First-principles data

formula; space group; system; functional; remark; result
single Ca atom on freestanding 1H-WS2 monolayer with two adjacent S vacancies in the top S layer; -; adsorption from the upper side, relaxed; r2SCAN+rVV10; -; "net Bader charge of Ca 1.46 e; m_Hirshfeld(Ca) 0.00 μB; total magnetization 0.0 μB; shortest Ca–S distance d_min 2.87 angstrom; shortest Ca–W distance d_min 3.03 angstrom"
Ca interstitial in a-Ga2O3; -; defect charge +2, energetically preferred site of each cell, arithmetic mean over cells; r²SCAN; a learned potential made the glass; "net Bader charge of Ca 1.63 e; total magnetization 0.0 μB"
cubic copper; Fm-3m; decohesion at a (100) layer of calcium atoms substituting for copper, Ca at the cleaved surface after relaxation, Ca areal density 3.92 nm⁻², i.e. 1 per 4 in-plane primitive cells, uncharged cell, interlayer spacing 1.79 Å at the cut; r²SCAN; -; "Ca Bader charge 1.36 e; closest Ca-Cu contact 2.788 angstrom; height of calcium relative to the outermost substrate atom 1.03 angstrom"
tetragonal Al3Ru2; I4/mmm; Ca diffusing by the vacancy mechanism, occupying the Ru lattice site, associated with a missing Ru atom; r²SCAN; -; "net Bader charge of the Ca atom in the transition state 1.13 e; μ(Ca) at the transition state 0 μB; relaxation volume at the saddle point 18.6 Å3; d_min(Ca-Al) at the TS 2.70 angstrom; d_min(Ca-Ru) at the TS 2.85 angstrom"